Calculated properties

HSE06 gives WSr3O6 (#14) a theoretical direct band gap of 4.74 eV and a theoretical band gap including spin-orbit coupling of 4.50 eV.
r²SCAN gives NbPSe (Immm) a pressure derivative of the highest zone-centre vibrational frequency of 11.98 cm⁻¹ per GPa, a mode Grüneisen parameter of the highest-frequency zone-center phonon of 4.45, a dω/dP of the highest Raman-active mode of 11.98 cm⁻¹ per GPa, a minimum Grüneisen parameter of zone-center modes above 50 cm⁻¹ of 0.03, a bulk modulus under hydrostatic pressure of 135 GPa and an ω_max(Γ) without LO-TO splitting of 364 cm-1.
the Boltzmann equation for a metal (on r2SCAN's electron-phonon coupling, with PBEsol's spin-orbit correction) gives NbSiSb (#129) a r2SCAN electron mean free path at room temperature, including any spin-orbit correction of 22.8 nm, a phonon contribution to the electrical resistivity at room temperature at the r2SCAN level, with any spin-orbit coupling (SOC) correction included of 22.81 μΩ cm, a line resistivity at 8 nm linewidth and 300 K (square cross-section, r2SCAN with any spin-orbit coupling correction) of 78.8 μΩ cm, a Drude relaxation time at room temperature (r2SCAN, with any spin-orbit correction) of 44.7 fs, a resistivity anisotropy ρ_max/ρ_min of 1.29 and a smallest principal value of the phonon-limited resistivity tensor at room temperature of 21.10 μΩ cm.
r²SCAN gives YAgSb2 (P4/nmm) a bulk modulus of 70 GPa.
r2SCAN+rVV10 gives NbKSe2 (#194) a lattice thermal conductivity κa at room temperature from r2SCAN BTE calculations of 9.55 W m⁻¹ K⁻¹, a lattice thermal cond. κ_latt ∥ b (T = 300 K, r2SCAN, Boltzmann eq.) of 9.55 W m⁻¹ K⁻¹, a κL along c at room temperature (r2SCAN-BTE) of 5.40 W m⁻¹ K⁻¹, a mean free path above which phonons carry half of the heat at room temperature (Boltzmann transport, r²SCAN) of 20.5 nm, a directionally averaged lattice thermal conductivity κl at room temperature for a monoisotopic composition (Peierls–Boltzmann equation, r2SCAN) of 8.40 W m⁻¹ K⁻¹ and a four-phonon scattering fraction for heat-carrying modes at room temperature from the Boltzmann transport equation with r2SCAN of 6.5 %.
r2SCAN+DMFT at 600 K with a fixed double counting, paramagnetic, with an assumed rate for phonons gives Er3Fe4Ge4 (Immm) an electrical resistivity at 600 K from dynamical mean-field theory of 203 μΩ cm.
r2SCAN+U+rVV10 predicts that schafarzikite-type NiSb2O4 (remark: without scattering by spins) has a κL along a at room temperature (BTE, r2SCAN+U) of 2.46 W m⁻¹ K⁻¹, a b-axis κL at room temperature from the phonon BTE with r2SCAN+U of 2.46 W m⁻¹ K⁻¹, a lattice thermal conductivity along the c axis at room temperature (BTE, r2SCAN+U) of 3.12 W m⁻¹ K⁻¹, an average lattice thermal conductivity of the isotopically pure crystal at room temperature (BTE, r2SCAN+U) of 2.71 W m⁻¹ K⁻¹ and a r2SCAN+U Boltzmann-transport lattice thermal conductivity κl along the highest-κ direction at room temperature of 3.12 W m⁻¹ K⁻¹.
r²SCAN predicts that InHg7 (#225) has a bulk modulus of 22 GPa.
Boltzmann equation in PET-OMat, on a structure that the potential relaxed and DFT didn't gives alpha-V2CuO6 (#2) (temperature: 300) an average phonon broadening relative to mode frequency at room temperature from the BTE with a machine-learning force field of 3.19 %, a MLIP-BTE fraction of phonon thermal conductivity arising from intermode tunneling at room temperature of 9.28 %, a 4ph share of the total scattering rate of heat-carrying phonons at room temperature (phonon BTE with an ML potential) of 15.4 % and a Λ50 at room temperature (phonon BTE, MLIP) of 5.6 nm.
r2SCAN+rVV10 predicts that rhombohedral GeTe has a magnetization M of 0.0 μB per atom.
phonons alone in r2SCAN, at 300 K gives VTiP (#62) a r2SCAN electron mean free path at room temperature, including any spin-orbit correction of 7.1 nm and a phonon contribution to the electrical resistivity at room temperature at the r2SCAN level, with any spin-orbit coupling (SOC) correction included of 34.00 μΩ cm.
r²SCAN predicts that W3TaZrHf (#160) has a formation energy per atom of -0.1 eV per atom.